Calculated properties

| Crystal | Space group | Theory | Result |
|---|---|---|---|
| LaVNiP2 | I-4m2 | r²SCAN | saturation magnetisation μ_0M_s 0.27 T; spin polarisation P(EF) 68 % |
| Pa2Ir6B | Fm-3m | r²SCAN | mean net atomic charge of Pa from Bader analysis 1.87 e; mean net atomic charge of Ir from Bader analysis -0.65 e; mean net atomic charge of B from Bader analysis 0.16 e |
| Ba2ZnGa7 | P-4m2 | r²SCAN | reflectance at 450 nm 60 %; reflectance at 550 nm 58 %; reflectance at 633 nm 58 %; reflectance at 650 nm 57 % |
| La3Ir2 | R-3c | r²SCAN | colour parameter L* 72; a* value -3; b* value -4; CIELAB chroma 5 |
| Cu8Si | I4/mmm | r²SCAN | Drude plasma frequency 7.30 eV; root-mean-square Fermi velocity 9.10 ×10⁵ m/s; bulk resistivity × electron mean free path 8.71 ×10⁻¹⁶ Ω m²; lowest plasma frequency ωp 7.12 eV; maximum plasma energy ħω_p 7.63 eV; product of resistivity and electron mean free path along the most favourable axis 7.86 ×10⁻¹⁶ Ω m² |
| HfCo5 | P6/mmm | r²SCAN | reflectance at 450 nm 60 %; reflectance at 550 nm 59 %; reflectance at 633 nm 59 %; reflectance at 650 nm 59 % |
| Sr6N3Cl2F | P-3m1 | r²SCAN | ΔEf -1.81 eV atom⁻¹ |
| LiAgPbBr4 | Imma | r²SCAN+rVV10 | ⟨V_Bader⟩(Li) 4.0 Å³; ⟨V_Bader⟩(Ag) 25.4 Å³; ⟨V_Bader⟩(Pb) 24.8 Å³; ⟨V_Bader⟩(Br) 37.4 Å³ |
| Co5IrGa6 | Cmmm | r²SCAN | calculated band-gap energy 0.00 eV |
| CaPtBi | Pnma | r²SCAN | bulk resistivity times mean free path along the axis where the product is largest 36.2 ×10⁻¹⁶ Ω m² |
| monoclinic silicon diphosphate | - | r²SCAN | Si-site Vzz -0.80 ×10²¹ V/m²; asymmetry parameter of the electric field gradient at Si 0.14 |
| CaRh2GaSn | P4/nmm | r²SCAN | abs. cross section per particle volume (small sphere in water, 400–700 nm) 22 μm²/μm³; abs. cross section per particle volume (small sphere in water, 700–1350 nm) 5.6 μm²/μm³ |
| Na2MgGaF7 | Imma | r²SCAN | r2SCAN band gap without spin-orbit coupling 6.94 eV |
| Ta2NiRh | P4mm | r²SCAN | mean net atomic charge of Ta from Bader analysis 0.78 e; mean net atomic charge of Ni from Bader analysis -0.61 e; mean net atomic charge of Rh from Bader analysis -0.95 e |
| Ti(TeO3)2 | P21/c | r²SCAN | electron effective mass in a direction tilted 3 degrees from the a axis 0.83 m0; effective electron mass in the b direction 1.0 m0; electron effective mass in a direction tilted 3 degrees from the perpendicular to the ab plane 1.7 m0 |
| NaTl3Be2Cl8 | P-3m1 | r²SCAN+rVV10 | electron effective mass for density of states calculations 1.5 m0; NC (300 K) 4.6e+19 cm⁻³; CB1–CB2 separation 0.41 eV; hole effective mass 1.5 m0; hole density-of-states effective mass 3.9 m0; VB effective density of states at room temperature 1.9e+20 cm⁻³ |
| InCrSe3 | Cmc21 | r²SCAN+rVV10 | B/G 2.07; longitudinal sound velocity vL 3.41 km s⁻¹; transverse wave speed cT 1.85 km s⁻¹; average sound speed v_avg 2.06 km s⁻¹; Debye temperature (ΘD) 213 K; glass limit of κ_lat 0.48 W m⁻¹ K⁻¹ |
| Li2GeAt4 | C2/m | r²SCAN+rVV10 | volume per atom 33.4 Å³ per atom |
| Sc4Pd3Ga | R-3m | r²SCAN | calculated band-gap energy 0.00 eV |
| CoMnN2 | R3m | r²SCAN | volume per atom 10.2 Å³ per atom |
| In2GeTe6 | C2/c | r²SCAN+rVV10 | bulk modulus 16 GPa |
| SmTl | P4/mmm | r²SCAN | bulk modulus 60 GPa |
| Ta2MoMn | Pmma | r²SCAN | unscreened Drude plasma energy 5.82 eV; lowest unscreened intraband plasma energy over electric-field directions 4.98 eV; ħω of the lowest plasmon 22.87 eV; solar energy absorption of an opaque layer 39 %; luminous transmittance T_lum for a 10 nm thin film 14 %; width of the hyperbolic frequency range 0.00 eV |
| Hf2MoSb | P4/mmm | r²SCAN | net magnetization 0.07 μB/atom |